{"formula": "GaMgAgTe3", "sg": "C222_1", "xc": "r2SCAN meta-GGA", "formation energy from the elements [eV per atom]": -0.6}
{"formula": "CuNbSi", "sg": "P4/nmm", "xc": "r2SCAN meta-GGA", "formation energy from the elements [eV per atom]": -0.5}
{"formula": "Li7SbO6", "sg": "R3", "xc": "r2SCANh", "formation energy from the elements [eV per atom]": -2.0}
{"formula": "Ir7Fe", "sg": "Fm-3m", "xc": "r2SCAN meta-GGA", "formation energy from the elements [eV per atom]": -0.1}
{"formula": "grumiplucite (HgBi2S4)", "sg": "C2/m", "xc": "r2SCAN+rVV10", "formation energy from the elements [eV per atom]": -0.4}
{"formula": "TbLa3O6", "sg": "R-3", "xc": "r2SCAN meta-GGA", "formation energy from the elements [eV per atom]": -3.7}
{"formula": "AlNi7", "sg": "Fm-3m", "xc": "r2SCAN meta-GGA", "formation energy from the elements [eV per atom]": -0.2}
{"formula": "CaSmGa2Al2", "sg": "Imm2", "xc": "r2SCAN meta-GGA", "formation energy from the elements [eV per atom]": -0.5}
{"formula": "AuAsO4", "sg": "C2/c", "xc": "r2SCAN meta-GGA", "formation energy from the elements [eV per atom]": -0.8}
{"formula": "SnHgAg2Te2Se2", "sg": "C2", "xc": "r2SCAN+rVV10", "formation energy from the elements [eV per atom]": -0.2}
{"formula": "Sc6O", "sg": "P-31m", "xc": "r2SCAN meta-GGA", "formation energy from the elements [eV per atom]": -0.9}
{"formula": "Sc4CP2", "sg": "R-3m", "xc": "r2SCAN meta-GGA", "formation energy from the elements [eV per atom]": -1.0}